Simulation summary

We ran transition-state theory on optB88-vdW//r2SCAN+rVV10 on the reaction MoO2Cl2 → MoOCl2* + O* at a full inhibitor layer of butanal (bound by butanal → C4H7O* + ½ H2; 3.8 per nm²) on bare Ru(0001) surface (1.57 nm² supercell, gas pressure 10 Pa) (remark: not checked against measurements; a higher saddle may lie on the way; an unconfirmed saddle; the inhibitors move aside, over an unknown barrier; with estimated vibrations) and found that its log k (base 10, k in s⁻¹) for the surface reaction from the adsorbed state at 400 °C is 10.8.
We ran transition-state theory on ωB97M-V//r2SCAN+rVV10 on (cyclopentadienyl)indium adsorbed on a full inhibitor layer of aniline (bound by aniline + OH* → C6H6N* + H2O; 4.5 per nm²) on amorphous Al2O3 with 7.2 OH/nm² (1.11 nm² supercell, gas pressure 10 Pa) (remark: not checked against measurements; one patch of a glass that a learned potential made; the slab has a lower form; with estimated vibrations) and found that its log10(θ) at adsorption-desorption equilibrium for the intact molecule, 250 °C, reactions ignored is -9.0.
We ran optB88-vdW//r2SCAN+rVV10 on the reaction Ru(EtCp)(NC4H4) → Ru(EtCp)* + NC4H4* (Ru(EtCp)(NC4H4) = (ethylcyclopentadienyl)(pyrrolyl)ruthenium) at a full inhibitor layer of butanethiol (bound by BuSH → C4H9S* + ½ H2; 5.6 per nm²), less one molecule per cell, on bare TiN(100) (1.78 nm² cell) (remark: not checked against measurements; from a constrained structure, not a true saddle; the reference layer relaxed to a lower form) and found that its apparent activation energy relative to the separated reactants is 3.77 eV, its reaction barrier from the adsorbed state is 4.50 eV and its ΔE‡ shift of the TS level by the inhibitor (inhibited − uninhibited, best site on each) is 4.37 eV.
When H2 adsorbed on Cu2O(100) with 5.6 bridging OH per nm² (a model of copper's native oxide), carrying the product of O-H* + RuCpEt(CO)2 → O-RuEt(CO)2* + CpH (1.43 nm² cell) is calculated with HSE06-D3(BJ)//r2SCAN+rVV10 (remark: not checked against measurements; the precursor's own reaction is doubtful), the molecular E_ads, negative for exothermic adsorption is -0.07 eV.
We ran r2SCAN+rVV10 on the reaction [C4H10O3Si]H* + Hf(NMe2)4 → [C4H10O3Si]Hf(NMe2)3* + HNMe2 (Hf(NMe2)4 = tetrakis(dimethylamido)hafnium) at a full inhibitor layer of butyltrihydroxysilane (bound by Si(nBu)(OH)3 + OH* → SiC4H11O3* + H2O; 4.2 per nm²), less one molecule per cell, on amorphous HfO2 with 6.7 OH per nm² (1.19 nm² cell) (remark: one patch of a glass that a learned potential made; the reference layer relaxed to a lower form) and found that its transition-state H–N distance (reacting atoms) is 1.63 Å, its transition-state Hf–O distance (reacting atoms) is 2.41 Å, its transition-state O–H distance (reacting atoms) is 1.04 Å and its transition-state Hf–N distance (reacting atoms) is 2.13 Å.
When the reaction [C2H3O2]* + Hf(OiPr)4 → OiPr* + [C2H3O2]Hf(OiPr)3* (Hf(OiPr)4 = tetraisopropoxohafnium) at a full inhibitor layer of acetic acid (bound by AcOH → C2H3O2* + ½ H2; 6.7 per nm²) on bare Cu(111) surface (in-plane cell area 1.48 nm²) is calculated with optB88-vdW//r2SCAN+rVV10 (remark: not checked against measurements; a product has no bond to the surface, and might desorb), the energy change of reaction from isolated reactants to adsorbed products is -0.22 eV.
When the reaction C6H6N* + NH3 → aniline + NH2* at a full inhibitor layer of aniline (bound by aniline → C6H6N* + ½ H2; 2.7 per nm²) on bare W(110) (1.48 nm² cell, gas at 10 Pa) is calculated with transition-state theory on optB88-vdW//r2SCAN+rVV10 (remark: r2SCAN+rVV10 missed its lab check on layers' densities and losses; includes a rearrangement of the surface), the Arrhenius activation energy Ea with the adsorbed state as initial state, T = 250 °C is 0.59 eV and the log k (base 10, k in s⁻¹) for the surface reaction from the adsorbed state at 250 °C is 7.0.
We ran ωB97M-V//r2SCAN+rVV10 on the reaction O-H* + HfCl4 → O-HfCl3* + HCl at a full inhibitor layer of butanethiol (bound by BuSH + OH* → C4H9S* + H2O; 5.5 per nm²), less one molecule per cell, on hydroxyl-covered wurtzite ZnO(0001) (bridging OH coverage 5.6 nm⁻²) (in-plane cell area 1.44 nm²) (remark: not checked against measurements; other bonds change too; the polar slab has an unscreened field) and found that its ΔE, separated reactants → separated products is -0.14 eV.
We ran r2SCAN+rVV10 on the reaction [C6H5N]H* + Ru(EtCp)2 → [C6H5N]Ru(EtCp)* + EtCpH (Ru(EtCp)2 = bis(ethylcyclopentadienyl)ruthenium) at a full inhibitor layer of aniline (bound by aniline → C6H6N* + H*; 1.4 per nm²), less one molecule per cell, on dried amorphous SiO2 with 1.4 × 10¹⁴ free OH/cm² and strained, exposed surface Si (in-plane cell area 1.45 nm²) (remark: not checked against measurements; crowded by its periodic images; one patch of a glass that a learned potential made; the slab has a lower form) and found that its reaction barrier from the adsorbed state is 2.89 eV.
We ran transition-state theory on r2SCAN+rVV10 on the reaction [C6H6N]* + HfCl4 → Cl* + [C6H6N]HfCl3* at a full inhibitor layer of aniline (bound by aniline → C6H6N* + ½ H2; 3.9 per nm²) on bare cubic TaN(100), distorted (1.54 nm² cell, gas at 10 Pa) (remark: not checked against measurements; from a constrained structure, not a true saddle; its electronic state is in doubt; the constraint may raise the top; the ideal slab's distortion is peculiar to this cell; the top lies beyond the product, and no barrier on the way was located; with estimated vibrations) and found that its log10 of the prefactor of the reaction from the adsorbed state in s⁻¹ at 250 °C is 13.1.
We ran HSE06-D3(BJ)//r2SCAN+rVV10 on the reaction Ru(chd)(CO)2* + H2 → RuH(CO)2(chd·H)* (and then RuC8H10O2 leaves to the gas) on β-Si3N4(0001) with 6.0 OH and 6.0 NH per nm², carrying the product of Ru(chd)(CO)3 → Ru(chd)(CO)2* + CO (in-plane cell area 1.50 nm²) (remark: not checked against measurements; a higher saddle may lie on the way; a lower path may exist; an unconfirmed saddle; the adsorbed and transition states count from slightly different forms of the surface; the reference surface relaxed to a lower form; the saddle may be that of another motion; the slab has a lower form) and found that its reaction barrier from the adsorbed state is 0.84 eV and its largest on-path barrier, referenced to a local minimum along the path is 1.09 eV.
When the reaction MoCl5 → MoCl4* + Cl* at a full inhibitor layer of butyltrihydroxysilane (bound by Si(nBu)(OH)3 → SiC4H11O3* + ½ H2; 5.2 per nm²) on bare Mo(110) surface (in-plane cell area 1.54 nm²) is calculated with r2SCAN+rVV10 (remark: includes a rearrangement of the surface; the inhibitors move aside, over an unknown barrier; the reference layer relaxed to a lower form), the qB(reacting Cl, TS) from Bader charge analysis is -0.67 e.